Simulation summary

With DFT (r2SCAN), we obtain for a Zn atom (bonded to 4 O at 1.87 to 2.15 Å) in glassy InGaZnO4 (defect-free, melt-quenched sample 1) (remark: such values missed their lab check; a learned potential made the glass) a quadrupole coupling C_Q of ⁶⁷Zn of 32.7 MHz and a field-gradient asymmetry η of 0.85.
Calculations on Ti on the Hf site neighboring interstitial N (Ti_Hf–N_i) in m-HfO2 (charge +3, C1 symmetry, atom: the defect's N, with 3 O, 1 Ti and 2 Hf as neighbours) with DFT (r2SCAN) (remark: the structure may be metastable in r2SCAN) yield an on-site force constant (stiffest axis, with all other atoms held) of 39.5 eV/Å², an on-site force constant (middle axis, with all other atoms held) of 26.8 eV/Å² and an on-site force constant (softest axis, with all other atoms held) of 22.0 eV/Å².
Calculations on the NH2/Mo(110) adsorption system with rev-vdW-DF2 yield a shortest bond from adsorbate N to surface Mo of 2.17 Å and a N-H bond length within the adsorbate of 1.02 Å.
Calculations on the elementary step TiI4* + AlCl2* → AlCl2I* + TiI3* on Al-terminated Al3Ti(110) with r²SCAN+rVV10//rev-vdW-DF2 (remark: this method puts whole depositions too far uphill; may include the slab's own magnetism) yield a reaction energy (each species adsorbed separately) of -0.12 eV.
With r²SCAN+rVV10, we obtain for WCl5 adsorbate on non-crystalline SiO2 with an areal density of 4.1 OH groups per nm² (coverage 0.69 × 10¹⁴ cm⁻², molecular state) (remark: this method missed its lab check; one small patch, and a learned potential made the glass; the surface is metastable, as it has a lower form) an adsorption energy (negative if bound) of -1.14 eV.
With ωB97M(2)//PBE0-D3(BJ), we obtain for the gas-phase reaction AlH2(Me-amd) → AlH + HMe-amd (HMe-amd: N,N'-dimethylacetamidine, Me-amd: N,N'-dimethylacetamidinate) (remark: not checked against measurements) a reaction enthalpy at 298 K of 303.6 kJ/mol.
Calculations on H2O adsorbed on Si-terminated C49-TiSi2(021) (axes a < c < b) with rev-vdW-DF2 (remark: this method missed its lab check on binding energies) yield a harmonic free energy of adsorption at 10 Pa (200 °C) of 0.69 eV, a harmonic free energy of adsorption at 10 Pa (300 °C) of 0.90 eV and a harmonic free energy of adsorption at 10 Pa (400 °C) of 1.11 eV.
Calculations on Ge at a substitutional site neighboring interstitial Cr (Ge_Si–Cr_i) in Si (charge +1, spin 5/2, about C2v symmetry, nucleus: Si with 4 Si at 2.33 to 2.35 Å, 4.82 Å from the atom with the most spin, mean of 2 alike) with r²SCAN on HSE06 geometries (remark: the isotropic part lacks core polarization) yield an isotropic ²⁹Si hyperfine coupling a of -4.07 MHz and an axial ²⁹Si hyperfine coupling b (A∥ = a + 2b) of -0.31 MHz.
With DFT (PBEsol), we obtain for vacancy-assisted diffusion of substitutional Ru on Au sites in Au (path: the lowest for long-range travel) a migration barrier of 1.61 eV.
Calculations on the aqueous equilibrium [In(H2O)6]³⁺ + C3H6NO2⁻ ⇌ [In(C3H6NO2)(H2O)4]²⁺ + 2 H2O (ligand, in any protonation state: L-alaninate) with r²SCAN-D4/SMD//B3LYP-D4 with no outer waters (remark: the same calculation in ωB97M-V/SMD missed its lab check; the method's mean absolute error on like measurements is 8.8 log units) yield a log10 of the binding constant at 25 °C of 19.2.
With harmonic transition-state theory on rev-vdW-DF2, we obtain for CHOH_ad → COH_ad + H_ad on PtSi (011) (Si-terminated, axes b < a < c) (remark: this method missed its lab check on barriers) a log10 of the forward rate constant in s⁻¹ (200 °C) of -1.9, a log10 of the forward rate constant in s⁻¹ (300 °C) of 0.6 and a log10 of the forward rate constant in s⁻¹ (400 °C) of 2.5.
Calculations on splitting of chemisorbed SiClI2 into adsorbed SiClI and an iodine adatom on Si-terminated TaSi2(10-12) with harmonic transition-state theory on r²SCAN+rVV10//rev-vdW-DF2 (remark: the same calculation in rev-vdW-DF2 missed its lab check on barriers) yield a log10 of the forward rate constant in s⁻¹ (200 °C) of 11.7, a log10 of the forward rate constant in s⁻¹ (300 °C) of 11.9 and a log10 of the forward rate constant in s⁻¹ (400 °C) of 12.0.
With scalar-relativistic r²SCAN, we obtain for an isolated pair of neutral Ne atoms (lowest electronic state found) a highest occupied orbital energy (0.35 Å apart) of -5.47 eV, a highest occupied orbital energy (0.4 Å apart) of -3.95 eV, a highest occupied orbital energy (0.45 Å apart) of -4.30 eV, a highest occupied orbital energy (0.5 Å apart) of -4.12 eV, a highest occupied orbital energy (0.6 Å apart) of -3.92 eV and a highest occupied orbital energy (0.7 Å apart) of -3.83 eV.
Calculations on an O atom (bonded to 2 Ga and 1 Zn at 1.91 to 1.95 Å) in amorphous indium gallium zinc oxide with an atomic ratio of In:Ga:Zn = 1:1:2 (defect-free, melt-quenched sample 6) with HSE06 on r²SCAN geometries (remark: such values missed their lab check; a learned potential made the glass) yield a quadrupole coupling C_Q of ¹⁷O of 4.72 MHz.
Calculations on Hf0.5Zr0.5O2 with the monoclinic P21/c structure and 12.5% cationic substitution by Ce (in-plane lattice fixed to the polar phase's (001) plane at 0% biaxial strain, most stable orientation of this phase, one Hf14Zr14Ce4O64 special quasirandom structure) with DFT (PBEsol) (remark: not checked against measurements) yield a mean static permittivity (at fixed strain) of 21.2, a static permittivity normal to the film (at fixed strain, with its long axis along the film's normal and its twofold axis in the film's plane) of 18.1, a mean optical permittivity of 5.45, a lowest principal static permittivity (at fixed strain) of 17.8, a middle principal static permittivity (at fixed strain) of 22.3 and a highest principal static permittivity (at fixed strain) of 23.4.
Calculations on a Ga atom (bonded to 4 O; 3.78 Å from the defect) at interstitial H (charge -1; as H on metal; nearest metals In at 1.8 Å, Zn at 1.9 Å, Ga at 2.7 Å, In at 2.9 Å and In at 3.3 Å) in amorphous In-Ga-Zn oxide (In:Ga:Zn = 3:1:1) with DFT (r2SCAN) (remark: not checked against measurements; a learned potential made the glass; usually not the lowest form at this charge; without the cell's charged background, about 0.2 eV higher per unit of positive charge; with the core hole its sign may differ) yield an initial-state Ga 1s binding-energy shift (relative to its element's mean in the defect-free film) of -0.14 eV and an initial-state Ga 1s binding-energy shift (relative to the same atom without the defect) of -0.07 eV.